Computed values

## amorphous Ga-Zn oxide (Ga:Zn = 5:1), O atom (bonded to 3 Ga; 3.82 Å from the defect) at interstitial H (charge -1; as a hydroxyl; nearest metals Zn at 2.5 Å, Ga at 2.5 Å, Zn at 2.6 Å, Ga at 2.8 Å and Ga at 3.0 Å)
LAK on r²SCAN geometries results
remark: such values missed their lab check; a learned potential made the glass; metals trap two of the electrons
C_Q(¹⁷O): 5.98 MHz

## amorphous In-Zn oxide (In:Zn = 1:5), O atom (bonded to 4 Zn; 3.27 Å from the defect) at interstitial H (charge -1; as H on metal; nearest metals Zn at 1.7 Å, Zn at 1.8 Å, Zn at 2.2 Å, Zn at 2.7 Å and Zn at 2.7 Å)
LAK on r²SCAN geometries results
remark: such values missed their lab check; a learned potential made the glass; usually not the lowest form at this charge
C_Q(¹⁷O): 2.47 MHz

## a-InGaZnO (In:Ga:Zn = 2:1:2), O atom (bonded to 1 In and 3 Zn at 1.89 to 2.18 Å), non-defective cell, melt-quench realization 7
HSE06 on r²SCAN geometries results
remark: such values missed their lab check; a learned potential made the glass; the sign means little, as η is near 1
C_Q(¹⁷O): -1.81 MHz

## a-Ga-Zn-O (cation ratio Ga:Zn = 1:5), O atom (bonded to 3 Zn at 1.92 to 1.98 Å), non-defective cell, melt-quench realization 7
HSE06 on r²SCAN geometries results
remark: such values missed their lab check; a learned potential made the glass
C_Q(¹⁷O): 3.73 MHz